Simulation summary

* amorphous GaZnO_x (Ga/Zn = 1/1), Zn atom (bonded to 4 O; 3.71 Å from the defect) at an O vacancy holding one H (charge +1; as H on metal; the missing O was bonded to 1 Ga and 3 Zn; nearest metals Zn at 1.9 Å, Zn at 1.9 Å, Ga at 2.0 Å, Zn at 2.4 Å and Zn at 3.7 Å): DFT (r2SCAN) (remark: such values missed their lab check; a learned potential made the glass) quadrupole coupling C_Q of ⁶⁷Zn 32.4 MHz, field-gradient asymmetry η 0.55
* gaseous Ni(dmae)2, name: bis(2-dimethylaminoethoxo)nickel: B2GP-PLYP-D3(BJ)//ωB97X-D3(BJ) electronic energy of the triplet relative to the singlet 0.22 eV
* reaction Ir(EtCp)(cod)* → Ir(cyclo[C(CH2CH2)CHCHCHCH])(cod)* + H* on Ir(100), cod: 1,5-cyclooctadiene: harmonic transition-state theory on RPBE//rev-vdW-DF2 log10 of the reaction probability per collision from the gas (300 °C) -13.0
* β-trisilicon tetranitride, palladium at the silicon position, charge +1, spin 1/2, about Cs symmetry, nucleus: N with 3 Si at 1.71 to 1.73 Å, 4.39 Å from the atom with the most spin: PBEsol on HSE06 geometries isotropic ¹⁴N hyperfine coupling a 3.25 MHz, axial ¹⁴N hyperfine coupling b (A∥ = a + 2b) 1.56 MHz, quadrupole coupling eQVzz/h of ¹⁴N -1.82 MHz, net spin on the atom (in its Voronoi cell) 0.030 electrons
* an O vacancy near the interface of amorphous La2O3 on amorphous SiO2, 1.6 Å into the amorphous SiO2 from interface 1, at a site bonded to 2 Si: HISS (remark: one site in one model; a metastable level in HSE06; a nearby site is lower; a lower state of another sort isn't counted; the same calculation in HSE06 missed its lab check) transition level above valence band of amorphous La2O3 (+1/0) 1.17 eV
* dissociation of adsorbed SiH<sub>2</sub>I<sub>2</sub> into SiHI<sub>2</sub>* and H* on the Ru/Si-terminated (110) surface of CsCl-type RuSi at a Cl precoverage of 7.2 nm⁻², periodic surface cell of 0.97 square nanometres: rev-vdW-DF2 (remark: this method missed its lab check on clean surfaces' barriers; the surface itself rearranges; the layer rearranges into a higher form than its reference, and a lower one may exist; it binds differently on the clean surface; the clean surface's value is doubtful) energy of the transition state less that on the clean surface, both relative to the gas 1.78 eV
* Al(N(CH<sub>3</sub>)<sub>2</sub>)2Cp adsorbed on the Al/Ru-terminated RuAl(110) surface: optB88-vdW//rev-vdW-DF2 (remark: the same calculation in rev-vdW-DF2 missed its lab check; an adsorbate's ring lies on the surface, and has nearly left its metal) formation energy (against Al(N(CH3)2)2Cp(g)) -3.97 eV, formation energy (against Al(s), CH4(g), NH3(g) and H2(g)) 4.95 eV
* an O vacancy with added F near the interface of amorphous HfO2 on amorphous InGaZn4O7, 0.2 Å into the amorphous HfO2 from interface 1: DFT (r2SCAN) (remark: one site in one model; the defect moves or rebonds away from this site; a lower structure may be missing; its depth differs with its charge; not checked against measurements) passivation reaction energy (negative if exothermic) exchanging atoms with F2 molecules (Fermi level at mid-gap of amorphous InGaZn4O7) -2.55 eV, passivation reaction energy (negative if exothermic) from HF, releasing 1/2 H2 (Fermi level at mid-gap of amorphous InGaZn4O7) 0.27 eV
* a single B adatom on Cu(110): DFT (PBEsol) (remark: the same calculation in r2SCAN+rVV10 missed its lab check on barriers; the adatom is metastable, as it's lower once it enters or rearranges the surface) hopping diffusion barrier in the easiest direction 0.225 eV, hopping diffusion barrier in the second easiest direction 1.583 eV
* the reaction CCHCHCHCCHCHC* → CHCHCCHCHC* + CHC* on Pt(111): optB88-vdW//rev-vdW-DF2 (remark: not checked against measurements) reaction energy (each species adsorbed separately) 0.64 eV
* the reaction Al(iPr-amd)(C2H5)2* → Al(C2H5)2* + iPr-amd* on Al/Cu-terminated θ-CuAl2(101), iPr-amd: N,N'-diisopropylacetamidinate: RPBE//rev-vdW-DF2 (remark: this method puts whole depositions too far uphill) reaction energy (each species adsorbed separately) -0.30 eV
* SiO<sub>2</sub> on biaxially strained Si<sub>0.5</sub>Ge<sub>0.5</sub>(001) (in-plane lattice constant of Si), Si dangling bond (backed by two Si and one Ge, a model of the Pb1 centre) near the interface, 1.0 Å into the Si0.5Ge0.5 from interface 1, total charge 0, reaction: Si• + HF → Si-F + H: LC-ωPBE (remark: one path at one site in one model; the released atom ends up bonded, not free; not checked against measurements) reaction energy (final less initial state) 0.33 eV
* gaseous Ta(NH2), name: amidotantalum: binary-encounter-Bethe (BEB) theory on G0W0 levels//ωB97X-D3(BJ) (remark: not checked against measurements) total electron-impact ionization cross section at 8 eV 0.774 Å², total electron-impact ionization cross section at 10 eV 2.21 Å², total electron-impact ionization cross section at 12 eV 3.56 Å², total electron-impact ionization cross section at 15 eV 5.24 Å², total electron-impact ionization cross section at 20 eV 7.32 Å², total electron-impact ionization cross section at 30 eV 9.46 Å²
* initially bare Ag(100), after adsorbing 18.1 O per nm², reaction 1/2 O2(g) → O(surface), 1.33 nm² cell: r2SCAN+rVV10 (remark: this method missed its lab check; a rebuilt layer, which a real surface needn't reach; the slab may be too thin) mean reaction energy (from zero up to this coverage) -0.56 eV, mean reaction energy (from 12.0 per nm² up to this coverage) -0.43 eV
* fluorine-terminated silicon (110) with one Si-F bond per top-layer atom, etch step (*Si)(*SiF)SiF2 + F2(g) → (*Si)SiF3 + *SiF2 (F2 breaking the Si-Si chain bond; once the site has reacted with 1 F2), lateral cell size: 1.25 nm²: HSE06-D3(BJ)//r2SCAN+rVV10 with a ωB97M-V cluster correction (remark: not checked against measurements; a ligand bridges two atoms, which the equation doesn't show; the molecule's second half may instead land elsewhere or escape) reaction energy (from the separated reactants to the product) -7.33 eV
* the aqueous cleavage of the Sn-O bond of Sn(OH)3-OSn(OH)3 (a cluster model of SnO2) by acetic acid, 3 further explicit waters, etchant at 1 mol/L, a path on which the metal first binds the new group: ωB97M-V/SMD//B3LYP-D4 (remark: this method missed its lab check; the metal has fewer neighbors than in many solids, so may react far more easily than its film; the metal may hold too few waters; ωB97M-V's barriers on metals are below measured ones; forms with a further bridge, which can be much lower, were left out) Gibbs energy barrier at 25 °C (largest rise from the reactants or any minimum reached first, even off the path) 47.9 kJ/mol
* substitutional Mn at an Al site of the coincidence interface joining Al-terminated θ-phase CuAl<sub>2</sub>(001) to N-terminated WC-structured TaN(0001), Γ = 1/1.08 atoms/nm², 3:15 interface supercell, twisted by 15°, TaN lattice strained 0.1% and -3.7%: DFT (PBEsol) (remark: not checked against measurements; an idealized interface, with no sites tried inside the TaN) segregation energy from a substitutional site in bulk CuAl2 (negative if bound) (most stable site) -0.81 eV
* aminated monoclinic HfO<sub>2</sub>(001) slab with 3.8 NH<sub>2</sub> and 3.8 OH per nm², both in bridge sites, N atom (in C8H25HfN4; bonded to H, 2 C and Hf; donating an H bond to O) of reacted Hf(NMe2)4 (turned into C8H25HfN4 (with H from the slab, on N and O)), surface concentration Γ = 0.95 nm⁻²: r2SCAN ΔSCF on r2SCAN+rVV10 geometries (remark: not checked against measurements; the surface is metastable, as it has a lower form; other products may be lower) core-level N 1s binding-energy shift (relative to N bonded to 2 C and Hf in gaseous Hf(NMe2)4) 1.00 eV, initial-state part of the N 1s shift (relative to N bonded to 2 C and Hf in gaseous Hf(NMe2)4) 1.52 eV, final-state (screening) part of the N 1s shift (relative to N bonded to 2 C and Hf in gaseous Hf(NMe2)4) -0.52 eV
* α-cristobalite SiO2(101) with 4.9 single silanols per nm², reaction O-Pd(acac)* + H2 → O-PdH* + Hacac (co-reactant's ligand exchange; following O-H* + Pd(acac)2 → O-Pd(acac)* + Hacac; the grafted Pd is bonded to one O and one OH of the surface), 1.63 nm² cell: transition-state theory on rev-vdW-DF2//r2SCAN+rVV10 (remark: r2SCAN+rVV10 missed its lab check on barriers; the products lie above the transition state) log10 of the rate of crossing the barrier in s⁻¹ (from the gas at 1 Torr, per free site, 100 °C) -10.5, log10 of the rate of crossing the barrier in s⁻¹ (from the gas at 1 Torr, per free site, 200 °C) -7.4, log10 of the rate of crossing the barrier in s⁻¹ (from the gas at 1 Torr, per free site, 300 °C) -5.5, log10 of the rate of crossing the barrier in s⁻¹ (from the gas at 1 Torr, per free site, 400 °C) -4.1
* α-aluminium oxide, palladium at the aluminum position, charge -2, spin 1/2, about C1 symmetry, nucleus: O with 3 Al at 1.78 to 1.89 Å and 1 Pd at 2.07 Å, 2.07 Å from the atom with the most spin: hybrid DFT (HSE06) isotropic ¹⁷O hyperfine coupling a -40.5 MHz, axial ¹⁷O hyperfine coupling b (A∥ = a + 2b) -11.7 MHz, quadrupole coupling eQVzz/h of ¹⁷O 1.58 MHz, field-gradient asymmetry η 0.68, net spin on the atom (in its Voronoi cell) 0.065 electrons, net s spin on the atom (in its PAW sphere) 0.005 electrons
* gaseous SnH3(hmds), name: (bis(trimethylsilyl)amido)trihydridotin: binary-encounter-Bethe (BEB) theory on G0W0 levels//ωB97X-D3(BJ) (remark: not checked against measurements) total electron-impact ionization cross section at 70 eV 33.7 Å², total electron-impact ionization cross section at 100 eV 32.1 Å², total electron-impact ionization cross section at 200 eV 24.6 Å², total electron-impact ionization cross section at 500 eV 14.0 Å², total electron-impact ionization cross section at 1000 eV 8.38 Å²
* free-standing graphene with a Stone-Wales defect and one H atom, activated complex for permeation: rev-vdW-DF2 on r2SCAN+rVV10 geometries (remark: bonds of the sheet break open) net spin moment 1 μB
* the reaction CH3CCHC(CH3)O* → CH3C(O)CHCCH2* + H* on Al/Cu-terminated η2-CuAl(001) (axes b < c < a): optB88-vdW//rev-vdW-DF2 (remark: the same calculation in rev-vdW-DF2 missed its lab check) activation barrier from the adsorbed reactant 0.56 eV
* polar Pca2₁ phase of Hf<sub>0.5</sub>Zr<sub>0.5</sub>O<sub>2</sub> with 6.25 cat.% Ca and compensating vacancies on 3.12% of O sites, uniform switching with polar-spacer interchange, (001) film, ε<sub>biax</sub> = 0%, one quasirandom Hf<sub>15</sub>Zr<sub>15</sub>Ca<sub>2</sub>O<sub>62</sub> cell: DFT (PBEsol) (remark: the same calculation in r2SCAN+rVV10 missed its lab check; real films switch at far lower fields) intrinsic coercive field from the path's steepest slope (forward) 8.3 MV/cm, intrinsic coercive field from the path's steepest slope (backward) 3.8 MV/cm